{"compound": "potassium tantalate", "space_group": "Pm-3m", "system": "As substitutional on Ta (As_Ta), 12.5% As substitution", "method": "DFT-PBEsol", "calculated largest energy gap near the Fermi level [eV]": 1.446, "calculated E_LUMO − E_HOMO [eV]": 1.446, "experiment": "undoped KTaO3 (perovskite, Pm-3m): band gap 3.5 eV (approximate)"}
{"compound": "Li2NiO3(010) slab", "space_group": "C2/m", "system": "12.6 Å thick", "method": "DFT-r2SCAN", "remark": "doubtful", "ionization potential (IP) [eV]": 5.95}
{"compound": "ordered Cs0.5Rb0.5CdP", "space_group": "P-3m1", "system": "C substitutional on P (C_P), 1 in every 8 substituted", "method": "PBEsol+D3(BJ)", "remark": "doubtful: it includes the strain energy of another functional's geometry", "substitution energy E_sub [eV]": 4.39}
{"compound": "HfTiBi", "space_group": "Pnma", "method": "DFT-PBEsol", "formation energy per atom [eV/atom]": -0.20}